amorphous In-Zn-O with In:Zn = 2:1, O atom (bonded to 2 In and 2 Zn; 2.75 Å from the defect) at an O vacancy holding two H (charge +2; as one H on metal and a hydroxyl; the missing O was bonded to 3 In and 1 Zn; nearest metals In at 2.1 Å, In at 2.1 Å, In at 2.6 Å, Zn at 2.9 Å and In at 3.2 Å)
functional: r2SCAN meta-GGA
remark: not checked against measurements; a learned potential made the glass; without the cell's charged background, about 0.2 eV higher per unit of positive charge; with the core hole its sign may differ
ΔE_B(O 1s, initial state) with respect to the pristine-film O average: 0.30 eV
initial-state O 1s core-level binding energy shift relative to the same atom in the defect-free structure: 0.16 eV

monoclinic HfO2, Zr_{Hf}-C_{O} pair, charge +3, spin 1/2, on the O site with 3 Hf at a mean 2.08 Å, about C1 symmetry, nucleus: O with 4 Hf at 2.12 to 2.28 Å, 2.52 Å from the atom with the most spin
functional: r²SCAN on HSE06 geometries
remark: in a test radical the isotropic part was over 25% off the all-electron value
¹⁷O isotropic hyperfine coupling constant: -15.6 MHz
anisotropic ¹⁷O hyperfine coupling constant b (A∥ = a + 2b): -3.62 MHz

H interstitial defect in the vicinity of the orthorhombic Hf0.5Zr0.5O2(100)/a-Al2O3 interface, depth 6.4 Å in o-Hf0.5Zr0.5O2 (from interface 1), 1 O neighbours at q = +1, 1 Hf + 2 Zr neighbours at q = -1
functional: TASK
remark: one site in one model; shallow levels aren't counted
stable charge q for E_F at the VBM of orthorhombic Hf0.5Zr0.5O2: 1 e
lowest-energy charge state with the Fermi level at the conduction-band minimum of orthorhombic Hf0.5Zr0.5O2: -1 e

Cl occupying the oxygen site in amorphous 3:2:1 In-Ga-Zn oxide, O site with bonds of 1.89 Å to Ga, 1.94 Å to Zn, and 2.18 and 2.49 Å to In before substitution
functional: HSE06 (relaxed in HSE06)
remark: a learned potential made the glass; not checked against measurements; one site in one model; includes a lasting rearrangement of the glass
Fermi level, counted upwards from the conduction band minimum, at which the ion takes two electrons and parts into a neutral O vacancy and a distant ion (charge +1): 0.68 eV

wurtzite GaN (#186), Li_{Ga}-Ge_{Ga} pair, overall spin moment 2 μB when the defect charge is +1, 1 μB when it is 0
functional: r2SCAN meta-GGA
remark: one charge would lose its carrier to a band; such values missed their lab check
effective vibrational energy ħΩ of the charge +1 state along the +1/0 configuration coordinate: 21 meV
E_rel (q = 0, from the q = +1 geometry): 0.28 eV
Huang–Rhys factor on the q = 0 potential energy surface, starting from the q = +1 structure: 5.4
effective vibrational energy ħΩ of the charge 0 state along the +1/0 configuration coordinate: 36 meV

reaction SiH2Cl2* → SiH2Cl* + Cl* on Co/Si-terminated CoSi(100) precovered with 1.9 (Cp) per nm², supercell area of 1.56 nm²
functional: RPBE//rev-vdW-DF2
remark: the barrier may be too high, as the path starts above the reactants' lowest state
transition-state energy relative to the adsorbed reactant: 0.50 eV
E_TS − E(separately adsorbed products): 0.52 eV
transition-state energy relative to the gas-phase reactant: -0.26 eV

bare (110) facet of InP, etch step *PH2 + *PH → *P + PH3(g) (PH3 forming from PH2 and a neighbouring PH; once the site has reacted with 3 HBr), 1.47 nm² supercell
functional: rev-vdW-DF2//r²SCAN+rVV10
remark: not checked against measurements; the initial surface may have a lower form; the reference surface relaxed to a lower form
E_rxn to the adsorbed product state: 0.57 eV

adsorbed CH3CH(CH3)NC(CH3)N → adsorbed CH3CH(CH3)NCCH3 + adsorbed N on θ-CuAl2(101) with Al/Cu termination
functional: RPBE//rev-vdW-DF2
remark: the surface itself rearranges
transition-state energy relative to the adsorbed reactant: 1.46 eV

antipolar orthorhombic (Pbca) HfO2 with Al on 6.25% of the cation sites and V on 6.25% of the cation sites, stress-free, one quasi-random Hf28Al2V2O64 cell
functional: DFT (PBEsol)
remark: not checked against measurements
min(a_pc, b_pc, c_pc): 4.943 angstrom
intermediate pseudocubic lattice constant: 5.018 angstrom
maximum pseudocubic lattice parameter: 5.173 angstrom

cubic Y2O3 (#206), N_{O}-F_{O} pair, charge -1, spin 1/2, about C1 symmetry, nucleus: F with 4 Y at 2.30 to 2.46 Å, part of the defect, 2.32 Å from the atom with the most spin
functional: HSE06 hybrid DFT
remark: this charge is never the stable one; in a test radical the isotropic part was over 25% off the all-electron value
principal value of A(¹⁹F) with the smallest magnitude: 191 MHz
¹⁹F hyperfine A-tensor eigenvalue with the second-largest absolute value: 194 MHz
largest-magnitude principal value of the ¹⁹F hyperfine tensor: 280 MHz
core-polarization contribution to the isotropic ¹⁹F hyperfine constant: -15.1 MHz

the aqueous cleavage of the Si-Si bond of Si(SiH3)F2-SiH3 (a cluster model of silicon) by HF2⁻, 1 further explicit water, etchant at 1 mol/L, associative path
functional: ωB97M-V/C-PCM//B3LYP-D4
remark: this method missed its lab check; in ωB97M-V/SMD it lies below a neighboring minimum, so is no barrier from that side; with so few waters the separated reactants lie too high, so the etchant seems too reactive
ΔG‡(TS3) relative to separated reactants (Si–F formation + 2 H transfers, 25 °C): 46.2 kJ/mol

adsorbed AlH2I → adsorbed AlHI + adsorbed H on η2-CuAl(001) with Al/Cu termination, lattice axes labelled so that b < c < a
functional: rev-vdW-DF2
remark: this method puts whole depositions too far uphill
ΔE_rxn (species adsorbed separately): 0.10 eV

(0001) face of wurtzite-structure ZnO after hydroxylation, carrying 5.6 OH bridges per nm², O atom (in C2H7GaNO; bonded to H and Ga) of the adsorbed product of the step O-Ga(NMe2)2* + H2O → O-Ga(NMe2)(OH)* + HNMe2 (earlier: Ga(NMe2)3 monomer binds at O-H and loses NMe2 as HNMe2), coverage 0.92 × 10¹⁴ cm⁻²
functional: r²SCAN+rVV10
remark: the slab has an unscreened polarization field; the product may have lower forms
bond distance R(O–H): 0.96 angstrom
bond distance R(O–Ga): 1.81 angstrom
height relative to the topmost heavy atom of the surface before adsorption: 3.2 angstrom

ZrN (#225), calcium diffusion by exchange with a vacancy, substitutional on the Zr site, paired with V_Zr
functional: r2SCAN meta-GGA
remark: this method missed its lab check
Q at fixed vacancy concentration: 4.44 eV

GaAl3P4 (P-43m), Au on Ga's site, an ordered alloy
functional: HSE06 hybrid DFT
remark: spin-orbit coupling matters here, and is left out; less sure for a partly filled d or f shell
(+/0) CTL above the VBM: 0.20 eV
(+/0) CTL below the CBM: 2.11 eV
(0/−) CTL above the VBM: 0.90 eV
(0/−) CTL below the CBM: 1.41 eV
(−/2−) CTL above the VBM: 1.34 eV
(−/2−) CTL below the CBM: 0.96 eV

ZnS (#216), under [111] uniaxial tensile stress
functional: r2SCAN meta-GGA
tensile Cauchy stress σ at a strain of 13.8%: 13.0 GPa
tensile Cauchy stress σ at a strain of 15%: 12.8 GPa
tensile Cauchy stress σ at a strain of 17.5%: 10.8 GPa

La-doped antipolar orthorhombic Pbca ZrO2 with 6.25% La on the cation sites and 1.56% charge-compensating O vacancies on the O sites, epitaxially strained to the (001) plane of the polar phase at +1% biaxial strain, in its own lowest-energy orientation, single Zr30La2O63 SQS
functional: DFT-LDA
remark: not checked against measurements
energy relative to the polar orthorhombic Pca2_1 film: -10.5 meV per formula unit

In-Ga-Zn oxide (amorphous, 2:3:1 metal atomic ratio), O atom (bonded to 2 In and 2 Ga; 3.27 Å from the defect) at an O vacancy (charge 0; the missing O was bonded to 2 In and 2 Ga; nearest metals Ga at 1.6 Å, In at 1.8 Å, In at 2.5 Å, Ga at 2.8 Å and Zn at 2.9 Å)
functional: r2SCAN meta-GGA
remark: not checked against measurements; a learned potential made the glass; with the core hole its sign may differ
ΔE_B(O 1s, initial state) with respect to the pristine-film O average: 0.39 eV
initial-state O 1s core-level binding energy shift relative to the same atom in the defect-free structure: 0.28 eV

bulk GaP (F-43m) in which 3.12% of the gallium sites are occupied by boron (impurity density 7.7×10²⁰ cm⁻³), periodic dopants in the neutral charge state, lattice vectors of the r2SCAN-relaxed undoped host, spin-orbit effects omitted
functional: TASK on r²SCAN geometries
remark: not checked against measurements
number of free carriers per dopant atom in the host bands: 0.00

β-Si3N4, Mg_{Si}-C_{N} pair, charge 0, spin 1/2, on the N site with 3 Si at a mean 1.73 Å, about C1 symmetry, nucleus: N with 3 Si at 1.73 to 1.74 Å, 2.75 Å from the atom with the most spin
functional: HSE06 hybrid DFT
principal component of A(¹⁴N) with the smallest absolute value: 7.01 MHz
¹⁴N A-tensor eigenvalue of intermediate magnitude: 7.09 MHz
largest-magnitude principal component of the nitrogen-14 hyperfine interaction: 15.9 MHz
core spin-polarisation contribution to the ¹⁴N Fermi contact term: -2.67 MHz

Si3N4/GaN (polar faces), N atom (bonded to 3 Si at 1.71 to 1.77 Å; 3.6 Å from the defect's centre; 5.3 Å into the amorphous Si3N4 from the interface at the N face (000-1) of GaN) at an N vacancy (charge +1; 3.7 Å into the amorphous Si3N4 from the interface at the Ga face (0001) of GaN) in a stack
functional: r²SCAN ΔSCF on HSE06 geometries
remark: atoms' shifts narrowly missed their lab check; one small model of the interface; includes a wider rearrangement of the stack; a lower structure may be missing
N 1s core-level shift relative to the same atom in the defect-free structure: 0.07 eV

clean NiSi(010) (Pnma setting, b the shortest axis), N atom (bonded to H and 2 Si, and to Si of the surface) of intact adsorbed SiMe3(NHSiMe3), coverage 0.44 × 10¹⁴ cm⁻²
functional: RPBE ΔSCF on r²SCAN+rVV10 geometries
remark: its lab check passed, but had no case like this; the thin slab distorts; the surface is metastable, as it has a lower form; at best metastable, as a reacted form is lower
N 1s binding energy (referenced to the Fermi level, calibrated to one measured line): 399.45 eV

amorphous In-Ga-Zn oxide (In:Ga:Zn = 5:1:6), H atom (neighbours Zn at 1.73 Å (which has 3 O), In at 2.06 Å (5 O); nearest O at 2.51 and 2.67 Å) at an O vacancy holding one H (charge 0; as H on metal; the missing O was bonded to 2 In and 2 Zn; nearest metals Zn at 1.9 Å, In at 2.0 Å, In at 2.0 Å, Zn at 2.3 Å and Zn at 3.1 Å)
functional: r2SCAN meta-GGA
remark: a learned potential made the glass; it may ionize in a larger cell; this form is never the stable one in HSE06
N_s↑ − N_s↓ in the atom's PAW sphere: 0.025 electrons

HfO2 (polar orthorhombic, Pca2_1) co-doped with La on 12.5% and Si on 6.25% of cation sites, with charge-compensating vacancies on 3.12% of the O sublattice, stress-free, Hf26La4Si2O62 SQS supercell, one configuration
functional: HSE06 hybrid DFT
remark: not checked against measurements
arithmetic mean of the Voigt and Reuss bulk moduli: 180 GPa
arithmetic mean of the Voigt and Reuss shear moduli: 71 GPa